Relaxed structures from a DFT study of interstitial H in amorphous In-Sn oxide (In:Sn = 1:1)

They can include metastable forms and reference structures, such as a clean host or a free molecule. Learned potentials proposed many of the starting structures, and made any amorphous part.

A periodic cell (HIn28O98Sn28, charge +1), relaxed in r2SCAN:
155
Lattice="12.5874 0 0 0 12.5874 0 0 0 12.5874" pbc="T T T"
O 8.051 4.272 0.144
O 7.76 7.193 0.052
O 1.832 7.646 0.203
O 5.854 9.306 0.161
In 9.422 5.875 0.38
O 10.927 7.411 0.603
O 12.268 10.043 0.649
O 3.239 10.146 0.564
O 2.264 4.387 0.695
O 6.654 1.355 0.798
O 9.517 9.717 0.781
O 10.495 12.157 0.775
In 8.332 12.545 0.752
O 9.605 1.913 0.877
O 0.342 0.373 1.082
O 4.125 6.885 1.289
In 7.743 8.886 1.302
O 12.573 2.888 1.417
In 6.388 3.475 1.376
Sn 5.118 10.747 1.426
In 1.489 9.416 1.512
O 0.268 5.564 1.61
Sn 2.225 6.288 1.644
In 2.312 0.021 1.691
Sn 11.229 1.162 1.939
O 7.106 10.925 1.867
In 10.718 10.499 2.311
Sn 1.661 3.393 2.472
O 9.751 5.853 2.517
In 11.587 6.908 2.547
O 4.294 12.184 2.492
O 6.09 5.358 2.599
O 2.68 1.767 2.685
O 8.841 0.213 2.785
O 7.947 3.588 2.909
In 5.292 7.457 2.901
O 1.537 7.847 2.889
O 4.5 9.406 2.9
O 1.741 11.003 2.891
O 7.378 7.67 2.968
O 5.022 3.099 3.15
O 2.59 5.083 3.257
Sn 7.974 5.7 3.319
O 11.548 12.154 3.259
O 10.617 2.155 3.625
Sn 8.569 1.916 3.75
O 11.622 8.776 3.656
O 9.197 9.962 3.744
In 4.54 1.215 3.823
In 7.703 11.472 3.998
O 6.671 0.982 4.24
O 0.856 3.438 4.308
Sn 5.287 4.515 4.518
O 0.026 6.231 4.474
In 3.762 10.675 4.506
O 4.685 6.495 4.639
In 0.396 11.526 4.575
Sn 0.822 8.191 4.822
O 5.992 10.759 4.829
O 3.309 0.072 5.097
O 7.214 5.291 5.102
Sn 1.724 5.111 5.161
In 11.866 2.508 5.319
Sn 10.11 9.102 5.338
O 1.599 9.954 5.266
H 7.835 3.669 5.441
O 9.434 7.131 5.499
O 0.418 0.765 5.612
O 8.296 2.799 5.569
O 8.709 0.123 5.668
O 3.482 4.26 5.695
O 10.594 4.071 5.831
O 2.274 7.044 5.768
O 11.189 10.829 5.75
O 5.739 3.157 6.069
In 11.185 5.967 6.102
O 11.883 8.063 6.222
In 6.875 1.259 6.37
Sn 4.283 7.457 6.376
O 4.063 9.563 6.372
O 6.228 8.019 6.516
O 8.651 9.802 6.617
In 2.091 0.86 6.781
O 0.622 4.551 6.75
In 7.742 6.623 6.803
In 6.31 10.149 6.763
Sn 10.231 12.168 6.895
O 10.718 1.612 7.151
O 5.805 12.285 7.234
In 9.444 3.286 7.358
O 3.842 1.776 7.471
Sn 4.393 3.717 7.48
O 5.076 5.743 7.516
O 7.998 4.729 7.715
O 2.72 11.962 8.099
O 7.859 2 8.237
O 10.864 6.174 8.232
O 3.745 7.838 8.3
In 12.212 7.779 8.312
O 0.994 9.422 8.35
In 3.01 9.828 8.262
O 11.844 12.132 8.28
O 10.791 9.437 8.396
O 1.139 2.016 8.54
O 9.073 11.792 8.535
O 8.208 7.634 8.619
Sn 4.503 0.237 8.664
Sn 1.045 4.25 8.707
Sn 8.825 9.61 8.675
O 3.014 4.319 8.834
O 6.898 10.165 8.83
O 1.097 6.354 8.901
O 11.731 3.696 9.146
In 11.651 1.497 9.151
O 5.348 3.479 9.264
Sn 7.263 3.854 9.403
Sn 4.936 6.623 9.354
Sn 12.245 10.503 9.373
Sn 8.18 0.565 9.754
O 4.309 10.943 9.756
O 6.142 0.319 9.884
O 9.195 4.016 9.979
Sn 10.842 5.27 10.057
O 6.646 5.682 10.108
O 3.876 1.407 10.308
O 9.867 1.432 10.412
O 5.805 8.099 10.474
O 12.171 8.502 10.504
In 1.798 1.379 10.609
Sn 7.789 7.33 10.608
O 2.898 8.962 10.7
O 8.814 9.147 10.731
O 1.049 11.203 10.747
In 1.402 7.342 10.756
In 6.305 10.565 10.788
O 7.385 2.306 10.898
O 1.522 3.486 10.931
In 3.671 3.983 10.922
O 3.719 6.141 10.891
O 9.703 6.624 10.937
O 10.967 10.832 10.93
O 12.409 1.019 11.048
O 12.581 5.733 11.147
Sn 3.008 10.959 11.324
O 7.927 11.909 11.381
Sn 5.56 1.263 11.673
Sn 9.225 2.893 11.789
Sn 10.669 8.941 11.871
O 10.807 4.206 12.044
In 4.231 7.993 12.114
O 2.574 0.137 12.202
O 5.113 11.824 12.179
Sn 12.147 11.912 12.16
O 4.918 3.098 12.315
Sn 0.254 4.288 12.508

A periodic cell (HIn28O98Sn28, charge +1), relaxed in HSE06:
155
Lattice="12.5874 0 0 0 12.5874 0 0 0 12.5874" pbc="T T T"
O 7.755 7.197 0.024
O 8.052 4.259 0.133
O 1.767 7.65 0.246
O 5.825 9.313 0.151
In 9.405 5.871 0.358
O 10.884 7.419 0.604
O 3.208 10.204 0.598
O 2.217 4.408 0.747
O 12.249 10.047 0.675
In 8.326 12.538 0.741
O 6.659 1.361 0.766
O 9.5 9.717 0.802
O 10.49 12.153 0.777
O 9.603 1.896 0.85
O 0.326 0.398 1.064
In 6.372 3.468 1.35
O 4.077 6.917 1.305
In 7.715 8.884 1.266
O 12.561 2.903 1.443
Sn 5.103 10.755 1.417
In 1.48 9.43 1.533
O 0.225 5.591 1.63
In 2.306 0.032 1.666
Sn 2.18 6.304 1.673
Sn 11.216 1.155 1.924
O 7.089 10.914 1.859
In 10.699 10.503 2.322
Sn 1.641 3.399 2.499
O 9.702 5.864 2.499
O 4.293 12.209 2.457
O 6.055 5.346 2.575
In 11.535 6.912 2.555
O 2.662 1.776 2.668
O 8.809 0.211 2.776
O 7.923 3.581 2.873
In 5.256 7.468 2.904
O 7.335 7.66 2.917
O 1.554 7.871 2.913
O 4.516 9.436 2.916
O 1.709 11.042 2.874
O 5.023 3.101 3.16
O 11.543 12.155 3.247
O 2.553 5.095 3.273
Sn 7.923 5.694 3.265
O 10.586 2.135 3.606
Sn 8.535 1.918 3.709
O 11.61 8.753 3.669
In 4.535 1.217 3.792
O 9.214 9.967 3.779
In 7.713 11.461 3.999
O 6.667 0.989 4.238
O 0.853 3.442 4.341
Sn 5.289 4.514 4.52
O 0.029 6.238 4.491
In 3.8 10.687 4.526
O 4.708 6.495 4.645
In 0.391 11.529 4.562
Sn 0.825 8.186 4.826
O 6.022 10.763 4.86
O 3.345 0.076 5.086
O 7.221 5.298 5.065
Sn 1.728 5.124 5.176
O 1.584 9.957 5.242
In 11.847 2.469 5.28
H 7.835 3.664 5.404
Sn 10.134 9.104 5.362
O 8.298 2.799 5.525
O 0.449 0.768 5.593
O 9.477 7.144 5.551
O 8.69 0.099 5.693
O 3.489 4.268 5.692
O 2.297 7.054 5.758
O 11.184 10.842 5.758
O 10.652 4.05 5.872
O 5.748 3.172 6.069
In 11.219 5.957 6.134
O 11.915 8.067 6.243
In 6.871 1.242 6.356
Sn 4.296 7.454 6.381
O 4.072 9.552 6.355
O 6.24 8.007 6.531
O 8.677 9.799 6.643
In 2.108 0.869 6.769
O 0.655 4.645 6.79
In 7.772 6.627 6.791
In 6.342 10.137 6.778
Sn 10.21 12.151 6.911
O 10.713 1.585 7.143
In 9.428 3.25 7.312
O 5.81 12.284 7.251
O 3.85 1.78 7.467
Sn 4.398 3.718 7.47
O 5.044 5.749 7.519
O 8.027 4.726 7.691
O 2.745 11.962 8.059
O 7.859 1.992 8.217
In 3.009 9.841 8.22
O 10.919 6.169 8.257
In 12.239 7.783 8.331
O 3.785 7.872 8.301
O 11.822 12.119 8.296
O 1.009 9.429 8.403
O 10.807 9.436 8.411
O 1.149 2.019 8.543
O 8.228 7.64 8.611
O 9.066 11.785 8.55
Sn 4.5 0.24 8.661
Sn 1.059 4.281 8.726
Sn 8.844 9.602 8.692
O 3.019 4.293 8.83
O 6.914 10.149 8.844
O 1.122 6.376 8.97
In 11.668 1.496 9.137
O 5.372 3.493 9.236
O 11.778 3.694 9.181
Sn 4.957 6.634 9.344
Sn 7.284 3.858 9.375
Sn 12.235 10.505 9.392
Sn 8.183 0.572 9.751
O 4.269 10.941 9.761
O 6.143 0.311 9.878
O 9.207 3.992 9.959
Sn 10.851 5.247 10.064
O 6.677 5.687 10.055
O 3.885 1.4 10.297
O 9.869 1.434 10.398
O 5.833 8.083 10.469
O 12.145 8.501 10.526
In 1.806 1.411 10.616
Sn 7.807 7.321 10.588
O 8.86 9.116 10.729
In 1.357 7.374 10.816
O 2.921 8.926 10.779
In 6.278 10.599 10.769
O 1.032 11.133 10.79
O 7.388 2.305 10.87
In 3.705 3.975 10.883
O 3.799 6.11 10.891
O 9.679 6.563 10.926
O 10.969 10.831 10.949
O 12.432 0.97 11.008
O 1.556 3.497 10.965
O 12.569 5.721 11.17
Sn 2.988 10.934 11.336
O 7.916 11.916 11.373
Sn 5.566 1.256 11.655
Sn 9.223 2.889 11.773
Sn 10.668 8.964 11.899
O 10.806 4.185 12.043
In 4.276 7.946 12.102
O 2.558 0.129 12.174
O 5.113 11.83 12.171
Sn 12.148 11.907 12.167
O 4.918 3.083 12.293
Sn 0.245 4.3 12.538

A periodic cell (HIn28O98Sn28, charge -1), relaxed in r2SCAN:
155
Lattice="12.5874 0 0 0 12.5874 0 0 0 12.5874" pbc="T T T"
O 7.75 7.193 0.08
O 8.029 4.29 0.185
O 5.84 9.295 0.177
O 1.835 7.647 0.261
In 9.419 5.876 0.418
O 3.198 10.219 0.581
O 2.262 4.391 0.742
O 10.918 7.429 0.651
O 9.521 9.729 0.746
O 12.293 10.043 0.666
O 10.501 12.163 0.741
In 8.335 12.551 0.748
O 6.668 1.388 0.822
O 9.562 1.91 0.899
O 0.354 0.348 1.05
O 4.14 6.848 1.309
In 7.752 8.905 1.306
O 0.008 2.858 1.382
In 6.368 3.56 1.405
Sn 5.104 10.754 1.406
O 0.267 5.543 1.647
In 1.506 9.421 1.572
In 2.308 0.004 1.679
Sn 2.231 6.277 1.686
O 7.102 10.943 1.831
Sn 11.25 1.144 1.894
In 10.721 10.475 2.29
O 4.289 12.207 2.447
Sn 1.618 3.391 2.514
O 9.746 5.863 2.531
O 2.676 1.776 2.646
In 11.588 6.879 2.579
O 6.143 5.435 2.664
O 8.868 0.199 2.81
O 4.445 9.401 2.844
In 5.296 7.48 2.925
O 1.573 7.843 2.937
O 7.916 3.698 2.961
O 7.383 7.752 3.004
O 1.763 11.015 2.956
O 5.016 3.169 3.152
O 11.575 12.121 3.216
O 2.562 5.066 3.297
O 10.644 2.235 3.463
Sn 8.031 5.815 3.463
Sn 8.567 1.989 3.603
O 11.63 8.745 3.66
O 9.193 9.941 3.711
In 4.534 1.25 3.766
In 7.65 11.462 3.957
O 6.621 0.944 4.117
O 0.817 3.398 4.363
O 0.039 6.205 4.475
In 3.729 10.699 4.475
Sn 5.362 4.547 4.556
O 4.644 6.517 4.647
O 5.923 10.68 4.744
In 0.299 11.486 4.652
Sn 0.812 8.154 4.862
O 3.349 0.112 5.087
Sn 1.718 5.078 5.196
O 7.163 5.437 5.18
H 10.59 0.495 5.254
In 11.736 2.38 5.293
O 9.445 7.013 5.345
Sn 10.103 9.027 5.296
O 1.525 9.936 5.308
O 8.506 2.164 5.532
O 0.477 0.769 5.585
O 10.532 4.063 5.657
O 3.494 4.239 5.706
O 2.255 7.017 5.816
O 11.145 10.692 5.81
O 8.215 12.008 6.001
O 5.805 3.171 6.078
In 11.222 5.884 6.133
O 11.863 7.976 6.249
In 6.83 1.152 6.277
O 3.978 9.565 6.304
Sn 4.273 7.502 6.378
O 6.191 8.095 6.574
O 8.629 9.372 6.651
In 6.479 10.26 6.684
In 2.122 0.909 6.752
O 0.575 4.624 6.796
In 7.776 6.756 6.81
Sn 10.162 12.271 6.752
In 9.208 3.302 7.059
O 5.675 12.267 7.205
O 10.641 1.782 7.324
O 3.854 1.81 7.491
Sn 4.431 3.737 7.476
O 5.055 5.777 7.518
O 8.005 4.809 7.738
O 2.679 12.016 8.12
O 7.78 2.029 8.243
In 2.994 9.887 8.168
O 11.849 12.193 8.199
O 10.87 6.161 8.257
In 12.225 7.772 8.343
O 3.742 7.895 8.312
O 0.993 9.437 8.36
O 10.807 9.405 8.441
O 1.148 2.06 8.542
O 9.168 11.799 8.546
Sn 4.485 0.26 8.685
Sn 1.059 4.267 8.739
O 8.219 7.619 8.685
Sn 8.852 9.607 8.687
O 3.027 4.338 8.82
O 6.945 10.221 8.8
O 1.115 6.367 8.956
In 11.608 1.548 9.157
O 5.358 3.521 9.274
O 11.809 3.727 9.325
Sn 4.943 6.67 9.345
Sn 12.223 10.58 9.293
Sn 7.287 3.867 9.391
Sn 8.195 0.579 9.716
O 4.284 10.944 9.741
O 6.144 0.313 9.877
O 9.158 4.099 10.092
Sn 10.835 5.288 10.095
O 6.632 5.696 10.126
O 3.895 1.451 10.325
O 9.841 1.459 10.461
O 5.82 8.136 10.478
O 12.18 8.473 10.523
In 1.796 1.4 10.591
Sn 7.785 7.329 10.641
O 8.795 9.162 10.749
O 1.037 11.174 10.72
In 1.401 7.36 10.808
O 2.918 8.94 10.767
In 6.306 10.591 10.752
O 7.365 2.322 10.904
In 3.722 3.982 10.887
O 3.751 6.148 10.894
O 10.979 10.81 10.908
O 12.41 0.993 11.019
O 1.575 3.501 10.962
O 9.738 6.688 10.985
O 12.578 5.761 11.209
Sn 2.984 10.943 11.307
O 7.926 11.936 11.37
Sn 5.596 1.287 11.683
Sn 9.194 2.914 11.818
Sn 10.666 8.902 11.844
O 10.795 4.223 12.113
In 4.252 7.963 12.137
Sn 12.161 11.879 12.133
O 2.56 0.134 12.166
O 5.131 11.832 12.166
O 4.934 3.123 12.333
Sn 0.272 4.291 12.519

A periodic cell (HIn28O98Sn28, charge -1), relaxed in HSE06:
155
Lattice="12.5874 0 0 0 12.5874 0 0 0 12.5874" pbc="T T T"
O 7.745 7.199 0.037
O 8.025 4.279 0.175
O 5.816 9.306 0.164
O 1.742 7.653 0.301
In 9.403 5.875 0.388
O 10.874 7.433 0.65
O 3.17 10.268 0.611
O 12.268 10.045 0.688
O 10.494 12.155 0.746
In 8.328 12.549 0.738
O 6.662 1.383 0.788
O 2.217 4.418 0.783
O 9.503 9.727 0.771
O 9.563 1.891 0.865
O 0.337 0.367 1.043
O 4.077 6.896 1.312
In 7.721 8.9 1.264
O 0.003 2.872 1.401
In 6.341 3.523 1.375
Sn 5.092 10.761 1.398
In 1.492 9.435 1.585
In 2.303 0.012 1.659
O 0.22 5.568 1.666
Sn 2.177 6.299 1.709
O 7.085 10.931 1.828
Sn 11.23 1.139 1.884
In 10.695 10.479 2.309
O 4.288 12.224 2.421
Sn 1.612 3.394 2.53
O 9.691 5.873 2.516
O 2.665 1.782 2.633
O 6.076 5.401 2.607
In 11.532 6.883 2.589
O 8.834 0.204 2.796
O 7.887 3.659 2.907
In 5.252 7.482 2.917
O 7.333 7.713 2.93
O 4.472 9.43 2.863
O 1.738 11.045 2.937
O 1.586 7.87 2.958
O 5.014 3.155 3.171
O 11.564 12.122 3.209
O 2.53 5.08 3.303
Sn 7.94 5.761 3.345
O 10.615 2.223 3.447
Sn 8.544 1.977 3.605
O 11.612 8.723 3.676
In 4.534 1.239 3.751
O 9.201 9.944 3.751
In 7.66 11.456 3.965
O 6.618 0.943 4.128
O 0.817 3.405 4.375
O 0.037 6.214 4.49
In 3.767 10.703 4.491
Sn 5.347 4.537 4.561
O 4.668 6.513 4.648
In 0.304 11.498 4.634
O 5.955 10.685 4.786
Sn 0.816 8.154 4.866
O 3.376 0.104 5.079
O 7.173 5.445 5.11
Sn 1.715 5.09 5.202
H 10.634 0.526 5.278
In 11.736 2.354 5.261
Sn 10.121 9.047 5.336
O 1.51 9.943 5.283
O 8.472 2.235 5.511
O 9.495 7.067 5.463
O 0.506 0.773 5.576
O 10.609 4.046 5.724
O 3.491 4.25 5.704
O 2.277 7.022 5.797
O 11.153 10.716 5.811
O 8.265 12.083 5.975
O 5.795 3.19 6.082
In 11.241 5.899 6.159
In 6.845 1.157 6.275
O 11.915 7.988 6.278
O 3.97 9.539 6.283
Sn 4.286 7.493 6.378
O 6.207 8.078 6.579
In 2.138 0.905 6.748
O 8.643 9.468 6.669
In 6.51 10.245 6.708
O 0.619 4.678 6.825
In 7.789 6.735 6.791
Sn 10.176 12.277 6.769
In 9.233 3.287 7.058
O 5.709 12.269 7.222
O 10.622 1.751 7.355
O 3.86 1.805 7.486
Sn 4.422 3.734 7.47
O 5.029 5.777 7.515
O 8.022 4.796 7.708
In 2.993 9.884 8.134
O 2.714 12.002 8.076
O 7.784 2.026 8.24
O 11.848 12.18 8.22
O 10.925 6.15 8.284
O 3.783 7.915 8.31
In 12.249 7.773 8.365
O 1.011 9.439 8.415
O 10.826 9.408 8.448
O 9.161 11.801 8.549
O 1.159 2.06 8.557
Sn 4.489 0.253 8.674
O 8.244 7.635 8.657
Sn 8.875 9.614 8.7
Sn 1.068 4.286 8.754
O 3.027 4.312 8.821
O 6.961 10.205 8.824
O 1.136 6.38 9.018
In 11.624 1.542 9.162
O 5.371 3.536 9.251
O 11.839 3.719 9.34
Sn 4.97 6.671 9.329
Sn 12.223 10.578 9.315
Sn 7.3 3.861 9.361
Sn 8.203 0.584 9.714
O 4.251 10.937 9.749
O 6.149 0.302 9.868
O 9.169 4.066 10.064
Sn 10.843 5.261 10.101
O 6.671 5.701 10.064
O 3.905 1.428 10.309
O 9.84 1.456 10.461
O 5.848 8.115 10.466
O 12.151 8.468 10.546
In 1.805 1.428 10.603
Sn 7.812 7.324 10.604
O 8.851 9.131 10.742
In 6.282 10.627 10.736
O 2.935 8.905 10.843
O 1.025 11.114 10.763
O 7.361 2.319 10.883
In 3.743 3.979 10.859
O 3.832 6.119 10.889
In 1.358 7.385 10.862
O 10.986 10.812 10.924
O 12.433 0.951 10.994
O 1.6 3.508 10.995
O 9.715 6.623 10.968
O 12.566 5.743 11.226
Sn 2.97 10.921 11.32
O 7.916 11.941 11.364
Sn 5.597 1.276 11.657
Sn 9.185 2.911 11.803
Sn 10.669 8.931 11.876
O 2.547 0.128 12.145
O 10.788 4.205 12.109
In 4.309 7.919 12.111
Sn 12.16 11.876 12.145
O 5.13 11.837 12.159
O 4.922 3.1 12.31
Sn 0.258 4.302 12.549

A periodic cell (HIn28O98Sn28, charge +1), relaxed in r2SCAN:
155
Lattice="12.5874 0 0 0 12.5874 0 0 0 12.5874" pbc="T T T"
O 8.029 4.286 0.135
O 7.735 7.179 0.064
O 5.87 9.352 0.149
O 1.804 7.668 0.221
In 9.406 5.877 0.399
O 2.313 4.465 0.637
O 10.974 7.362 0.598
O 3.257 10.14 0.55
O 12.273 10.045 0.664
In 8.299 0.003 0.768
O 6.617 1.395 0.795
O 9.54 9.642 0.783
O 10.45 12.122 0.789
O 9.591 1.912 0.856
O 0.287 0.373 1.106
O 4.133 6.936 1.292
In 7.73 8.902 1.28
O 0.018 2.891 1.382
In 6.38 3.522 1.373
Sn 5.12 10.795 1.411
In 1.499 9.433 1.52
In 2.274 0.061 1.709
O 0.309 5.527 1.655
Sn 2.245 6.324 1.656
O 7.117 10.959 1.858
Sn 11.164 1.111 1.965
In 10.729 10.451 2.3
Sn 1.64 3.426 2.458
O 9.732 5.886 2.529
O 4.27 12.213 2.467
O 2.718 1.83 2.628
O 6.065 5.417 2.6
In 11.592 6.883 2.554
O 8.835 0.289 2.808
O 7.948 3.683 2.882
In 5.291 7.527 2.91
O 1.561 7.857 2.906
O 4.491 9.457 2.88
O 1.725 11.024 2.886
O 7.371 7.721 2.969
O 5.071 3.119 3.21
O 2.617 5.075 3.254
O 11.504 12.116 3.287
Sn 7.968 5.76 3.371
O 10.62 2.19 3.588
Sn 8.528 2.016 3.728
O 11.628 8.749 3.657
O 9.203 9.938 3.73
In 4.546 1.217 3.805
In 7.716 11.46 3.979
O 6.633 0.923 4.233
O 0.874 3.421 4.314
Sn 5.238 4.635 4.465
O 0.038 6.207 4.473
In 3.78 10.683 4.521
O 4.575 6.58 4.617
In 0.382 11.494 4.576
Sn 0.818 8.172 4.831
O 6.008 10.706 4.824
O 3.293 0.078 5.069
O 7.082 5.459 5.102
Sn 1.732 5.091 5.17
In 11.858 2.47 5.291
Sn 10.101 9.068 5.325
O 1.602 9.934 5.253
O 9.432 7.069 5.441
O 0.417 0.742 5.597
O 8.288 2.54 5.576
O 3.513 4.237 5.703
O 10.606 4.049 5.789
O 2.234 7.018 5.82
O 11.208 10.77 5.776
O 8.667 12.376 5.773
In 11.19 5.937 6.103
O 5.858 3.353 6.157
O 11.867 8.031 6.218
In 7.015 1.054 6.357
H 6.706 3.792 6.4
Sn 4.236 7.473 6.409
O 4.045 9.571 6.386
O 6.181 7.991 6.588
O 8.626 9.603 6.641
In 2.094 0.869 6.758
O 0.648 4.533 6.767
In 7.762 6.658 6.805
In 6.325 10.113 6.763
Sn 10.277 12.113 6.937
O 10.717 1.571 7.131
In 9.349 3.22 7.188
O 5.773 12.241 7.221
O 3.876 1.798 7.379
Sn 4.336 3.744 7.563
O 7.91 4.674 7.634
O 4.978 5.741 7.554
O 2.724 11.995 8.094
O 7.883 1.954 8.245
O 10.861 6.178 8.224
In 12.224 7.779 8.302
O 3.71 7.858 8.334
O 0.992 9.432 8.345
In 3.007 9.857 8.283
O 11.871 12.129 8.304
O 10.797 9.432 8.409
O 1.144 2.032 8.535
Sn 4.511 0.265 8.648
O 9.101 11.744 8.577
Sn 1.041 4.258 8.73
O 8.215 7.583 8.651
Sn 8.827 9.57 8.694
O 6.902 10.14 8.831
O 1.102 6.357 8.904
O 3.007 4.294 8.989
In 11.637 1.521 9.139
O 5.393 3.357 9.208
O 11.74 3.708 9.186
Sn 7.26 3.836 9.387
Sn 4.889 6.628 9.386
Sn 12.248 10.493 9.396
Sn 8.201 0.551 9.765
O 4.305 10.957 9.752
O 6.155 0.308 9.873
O 9.159 4.071 10
Sn 10.824 5.287 10.052
O 6.601 5.66 10.096
O 3.86 1.351 10.299
O 9.867 1.461 10.411
O 5.783 8.088 10.493
O 12.175 8.489 10.5
In 1.783 1.364 10.595
Sn 7.756 7.307 10.625
O 2.88 8.996 10.704
O 8.785 9.133 10.745
In 1.41 7.357 10.763
In 6.306 10.601 10.774
O 1.044 11.2 10.764
O 7.38 2.303 10.9
O 3.652 6.213 10.937
O 10.958 10.798 10.947
O 12.394 0.988 11.029
O 1.443 3.444 10.991
O 9.711 6.661 10.955
O 12.581 5.739 11.143
In 3.481 4.109 11.21
Sn 3.011 10.997 11.328
O 7.93 11.92 11.4
Sn 5.55 1.306 11.639
Sn 9.207 2.912 11.781
Sn 10.658 8.883 11.854
O 10.777 4.233 12.058
In 4.215 8.067 12.13
O 2.538 0.152 12.225
O 5.099 11.861 12.167
Sn 12.12 11.903 12.17
O 4.906 3.134 12.316
Sn 0.211 4.304 12.514

A periodic cell (HIn28O98Sn28, charge +1), relaxed in HSE06:
155
Lattice="12.5874 0 0 0 12.5874 0 0 0 12.5874" pbc="T T T"
O 7.721 7.17 0.028
O 8.037 4.264 0.134
O 5.853 9.389 0.121
O 1.767 7.69 0.244
In 9.39 5.873 0.367
O 10.94 7.359 0.586
O 3.251 10.159 0.56
O 2.313 4.531 0.656
O 12.251 10.044 0.678
O 6.609 1.401 0.758
O 9.585 1.871 0.816
O 9.518 9.606 0.804
O 10.413 12.073 0.792
In 8.272 12.584 0.752
O 0.217 0.415 1.114
In 7.688 8.893 1.225
O 4.103 6.995 1.306
O 0.061 2.941 1.381
In 6.371 3.506 1.351
Sn 5.103 10.821 1.4
In 1.491 9.457 1.525
In 2.234 0.103 1.699
O 0.292 5.58 1.658
Sn 2.221 6.363 1.675
O 7.101 10.96 1.852
Sn 11.072 1.029 1.993
In 10.711 10.399 2.308
O 4.251 12.248 2.423
Sn 1.639 3.452 2.476
O 9.686 5.893 2.506
O 2.708 1.856 2.618
O 6.028 5.399 2.575
In 11.544 6.879 2.553
O 8.822 0.3 2.792
O 1.662 11.073 2.841
O 7.924 3.662 2.861
In 5.259 7.548 2.923
O 7.329 7.707 2.904
O 1.592 7.895 2.92
O 4.521 9.503 2.902
O 5.074 3.118 3.223
O 2.588 5.1 3.259
Sn 7.914 5.747 3.298
O 11.465 12.063 3.295
O 10.592 2.161 3.586
Sn 8.489 2.009 3.725
O 11.62 8.718 3.658
In 4.551 1.215 3.777
O 9.215 9.924 3.773
In 7.739 11.44 3.977
O 6.638 0.911 4.234
O 0.875 3.436 4.333
Sn 5.244 4.635 4.468
O 0.045 6.215 4.485
O 4.603 6.58 4.628
In 3.845 10.691 4.565
In 0.375 11.487 4.562
Sn 0.827 8.169 4.825
O 6.052 10.71 4.868
O 3.336 0.074 5.056
O 7.104 5.478 5.057
Sn 1.737 5.105 5.181
O 1.602 9.937 5.209
In 11.858 2.446 5.258
Sn 10.123 9.071 5.365
O 9.48 7.095 5.511
O 0.451 0.743 5.566
O 8.271 2.526 5.567
O 3.513 4.253 5.704
O 10.663 4.033 5.83
O 2.259 7.03 5.803
O 11.213 10.771 5.797
O 8.688 12.367 5.769
O 5.848 3.401 6.134
In 11.219 5.935 6.127
O 11.908 8.038 6.231
In 7.04 1.008 6.357
H 6.703 3.806 6.391
Sn 4.247 7.467 6.421
O 4.058 9.557 6.389
O 6.192 7.974 6.595
In 2.109 0.861 6.742
O 8.646 9.618 6.671
O 0.689 4.598 6.8
In 7.784 6.653 6.79
In 6.359 10.089 6.79
Sn 10.275 12.1 6.957
O 10.73 1.548 7.12
In 9.353 3.192 7.154
O 5.785 12.235 7.242
O 3.865 1.802 7.372
Sn 4.33 3.743 7.56
O 7.94 4.666 7.606
O 4.94 5.742 7.571
O 2.754 11.987 8.054
O 7.916 1.927 8.225
O 10.916 6.175 8.243
In 12.252 7.784 8.314
O 3.743 7.877 8.339
In 3.013 9.858 8.279
O 11.857 12.118 8.323
O 1.005 9.442 8.388
O 10.811 9.431 8.421
O 1.156 2.037 8.544
Sn 4.509 0.277 8.64
O 8.223 7.585 8.64
O 9.094 11.737 8.582
Sn 1.069 4.282 8.745
Sn 8.846 9.561 8.715
O 6.918 10.12 8.857
O 3.027 4.266 9.023
O 1.128 6.375 8.957
In 11.656 1.522 9.131
O 5.451 3.291 9.122
O 11.789 3.71 9.212
Sn 7.282 3.83 9.352
Sn 4.886 6.62 9.393
Sn 12.242 10.493 9.417
Sn 8.21 0.556 9.761
O 4.272 10.966 9.764
O 6.157 0.307 9.863
O 9.175 4.039 9.974
O 6.609 5.643 10.049
Sn 10.834 5.266 10.052
O 3.858 1.318 10.297
O 9.876 1.457 10.401
O 5.795 8.053 10.493
O 12.153 8.488 10.515
In 1.789 1.401 10.604
Sn 7.76 7.288 10.598
O 2.888 8.987 10.74
O 8.835 9.089 10.742
In 1.379 7.388 10.804
In 6.274 10.654 10.757
O 1.024 11.142 10.81
O 7.388 2.301 10.876
O 9.677 6.592 10.934
O 12.415 0.943 10.995
O 1.452 3.452 11.04
O 3.68 6.217 10.953
O 10.959 10.798 10.963
O 12.569 5.74 11.159
In 3.44 4.161 11.3
Sn 2.989 10.995 11.34
O 7.92 11.923 11.386
Sn 5.55 1.318 11.608
Sn 9.211 2.905 11.765
Sn 10.659 8.902 11.874
O 10.774 4.219 12.054
In 4.234 8.07 12.121
O 2.489 0.146 12.221
O 5.086 11.888 12.161
Sn 12.107 11.907 12.182
O 4.904 3.137 12.29
Sn 0.201 4.333 12.538
